DFT results

With PBEsol, we obtain for FeCo<sub>2</sub>PtN in P4/mmm (remark: without LO-TO splitting) a top zone-centre optical mode of 611 cm-1.

Calculations on ZrOHI in R-3m with LDA (VWN) yield a theoretical smallest direct gap of 2.253 eV.

With LDA (VWN), we obtain for La4Sb3As in Pm-3m a theoretical VBM–CBM gap of 0.0 eV.

Calculations on Cd<sub>3</sub>SeTe<sub>2</sub> in P-4m2 with PBEsol yield a lowest zone-center optical phonon frequency (negative if imaginary) of 26.47 cm-1, a κ<sub>l</sub>,avg (300 K) of 4.006 W m-1 K-1, a lattice contribution to the thermal conductivity normal to the c axis at 300 K of 4.185 W m-1 K-1, a c-axis lattice thermal conductivity at 300 K of 3.649 W m-1 K-1 and a lattice thermal conductivity (κ<sub>xx</sub> + κ<sub>yy</sub> + κ<sub>zz</sub>)/3 at 300 K with one isotope per element of 4.056 W m-1 K-1.

Calculations on Ba2CuO3 in Immm (+1% uniaxial strain along [001], other dimensions held) with PET-MAD-S 1.6 (machine-learned potential) yield an E<sub>strain</sub> of 0.803 meV per atom and an axial stress under uniaxial loading (tensile positive) of 1.470 GPa.

With LDA, we obtain for Hf<sub>2</sub>Sn in I4/mcm a lowest zone-center optical phonon frequency (negative if imaginary) of 34.99 cm-1.

With HSE06, we obtain for Fe<sub>5</sub>Al<sub>4</sub>Si in P4/mmm (+3% biaxial strain parallel to (110)) (remark: doubtful: the cell isn't fully relaxed) a DOS within ~0.2 eV of E<sub>F</sub> of 0.247 states/eV per atom, a spin polarization around the Fermi energy of -28.65 %, a maximum atom-resolved spin moment of 2.804 μB, an E<sub>strain</sub> of 55.45 meV per atom and a mean biaxial stress (tension positive) of 4.799 GPa.

With HSE06, we obtain for SnC in P4<sub>2</sub>/mnm (+0.5% axial strain in the [001] direction) (remark: doubtful: the pseudopotential, basis or grid may have caused an error) a theoretical smallest direct gap of 2.533 eV.

Calculations on CdSnAs2 in P-4m2 (+2.4% biaxial strain in the (001) plane) with r2SCAN yield an average volume per atom of 29 Å^3/atom.

Calculations on CdPo in F-43m with RPA@r2SCAN yield an enthalpy of formation of -0.3 eV per atom.

With DD-RSH-CAM, we obtain for ZnGe<sub>2</sub>O<sub>5</sub> in C2/c a theoretical VBM–CBM gap of 5.8 eV.

With r2SCAN, we obtain for LaRhNiZn in R3m a DOS within ~0.2 eV of E<sub>F</sub> of 0.601 states/eV per atom, an average Fermi velocity of 4.494 10⁵ m/s, a Drude plasma energy ħω_p averaged over directions of 4.489 eV, an in-plane Drude plasma frequency of 5.009 eV, a Drude plasma frequency for light polarized along c of 3.208 eV and a ρ × λ (directional average) of 12.52 10⁻¹⁶ Ω m².